Simulation summary

r2SCAN+rVV10 predicts that the (02-21) facet of radium cobalt oxide (Ra<sub>4</sub>CoO<sub>6</sub>) (R-3c) (NSP calculation) has a surface energy per unit area of 0.8 J/m2. r2SCAN+rVV10 predicts that lanthanum telluride (La<sub>5</sub>Te<sub>7</sub>) (P-1) has a mass density of 5.60 g/cm³, an energy relative to competing phases of 80 meV atom⁻¹, a cohesive energy of the solid of 5.02 eV atom⁻¹ and a total density of states (TDOS) at E<sub>F</sub> of 0.34 per eV per atom. DFT-HSE06 predicts that HfGeO4 (I41/amd) has a calculated E<sub>g</sub> (direct) of 6.26 eV and a calculated band-gap energy (incl. SOC) of 6.26 eV. DFT-r2SCAN predicts that dysprosium magnesium tin oxide (Dy<sub>2</sub>MgSnO<sub>6</sub>) (P2<sub>1</sub>/c) has a mass density of 7.88 g/cm³ and an energy relative to competing phases of 20 meV atom⁻¹. DFT-r2SCAN gives Ta4Pd (Fmmm) a bulk modulus K of 206 GPa. DFT-r2SCAN gives the (130) facet of barium cadmium phosphide (Ba<sub>2</sub>CdP<sub>2</sub>) (Cmc2<sub>1</sub>) a surface energy per unit area of 0.6 J/m2. DFT-r2SCAN predicts that KHf2(AsO4)3 (R-3c) has a stabilisation energy of the self-trapped hole relative to the delocalised hole of 0.805 eV and a position of the hole polaron level relative to the valence band edge of 2.45 eV. DFT-HSE06 predicts that Ag(SO<sub>2</sub>)(AsF<sub>6</sub>) (P2<sub>1</sub>/c) has a calculated E<sub>g</sub> (direct) of 4.33 eV. r2SCAN+rVV10 predicts that AuSiP(10-11) surface (R3m) (remark: may be polar) has a surface energy per unit area of 1.3 J/m2. DFT-r2SCAN predicts that MoSb<sub>2</sub>O<sub>6</sub>(1-10) surface (P-1) has a surface energy per unit area of 0.3 J/m2. r2SCAN+rVV10 gives lanthanum vanadium antimonide (LaVSb<sub>3</sub>) (Pbcm) a G-modulus of 41 GPa and a Young's modulus of 103 GPa. DFT-r2SCAN gives the (10-12) surface of LaMgAl4 (P6/mmm) a surface energy per unit area of 1.0 J/m2. DFT-r2SCAN gives ZrInAl (I41/amd) an elongation of the equilibrium crystal shape of 1, a flatness of the crystal's equilibrium form of 1.35, an average surface energy of the equilibrium crystal shape of 1.312 J/m2, an energy of formation of a 5 nm nanocrystal of -0.253 eV atom⁻¹ and an equilibrium crystal shape (ECS) sphericity Ψ of 0.92. DFT-HSE06 gives strontium magnesium phosphide (SrMg<sub>2</sub>P<sub>2</sub>) (P-3m1) an E<sub>f</sub> of -1.1 eV atom⁻¹. DFT-PBEsol predicts that V2Sb (I4/mmm) has a G-modulus of 40 GPa and a Young's modulus of 108 GPa. a hydrogen-like model (on r2SCAN's band mass) predicts that interstitial Mg in 3C-SiC (F-43m) (remark: a hydrogen-like estimate) has a donor ionisation energy (E<sub>C</sub> − E<sub>D</sub>) of 0.04 eV and a min(E<sub>T</sub> − E<sub>V</sub>, E<sub>C</sub> − E<sub>T</sub>) for the deepest defect level of 0.17 eV.